ScMoRu2 (space group Fm-3m)
functional: r²SCAN
crystal density: 9.30 g cm⁻³
atomization energy per atom: 5.81 eV per atom
total density of states (TDOS) at EF: 0.699 per eV per atom

MgTi2N3 (space group Immm)
functional: r²SCAN
magnetization M: 0.00 μB per atom

Sc3CoAl3Ge2 (space group P-62m)
functional: isotropic Eliashberg theory in PBEsol
superconducting transition temperature from isotropic Eliashberg theory: 0.0 K

YOBr (space group P4/nmm)
functional: r2SCAN+rVV10
maximum eigenvalue of the hole effective-mass tensor: 2.28 m_e
vertical energy spacing from the valence band edge to the next band below: 0.12 eV
minimum interband spacing to the next-higher band over near-edge electron states: 0.33 eV
minimum energy spacing between the highest and second-highest valence bands near the band edge: 0.06 eV
magnitude of the exchange splitting of the conduction band edge: 0.00 eV
abs(Ev↑ − Ev↓): 0.00 eV